formula; system; functional; remark; energy (enthalpy) relative to AcBbA BcCaB stacking [meV per unit cell]
bilayer of α-In2Se3-type In2S3 (fourfold side down) on α-In2Se3-type In2S3 (fourfold side up) midway between AcBbA BcCaB and AcBbA CaAbC stacking; under a vertical pressure of 8 GPa, sites lettered from the bottom, anions in capitals; HSE06-D3(BJ) on r2SCAN+rVV10 geometries; "not checked against measurements; a layer's own planes slip at some shifts, so it may keep its form only by symmetry; sensitive to the layer spacing, which this method didn't relax"; 104.26